We ran transition-state theory on RPBE with PBEsol's prefactor on a single Mo adatom at a type-A step edge (square microfacet) of Ru(0001) (remark: the same calculation in r2SCAN+rVV10 missed its lab check on barriers) and found that its terrace diffusion hop rate per path at 25 °C is 1600 s⁻¹, its terrace diffusion hop rate per path at 100 °C is 120000 s⁻¹, its terrace diffusion hop rate per path at 250 °C is 1.6e+07 s⁻¹ and its terrace diffusion hop rate per path at 400 °C is 2.4e+08 s⁻¹.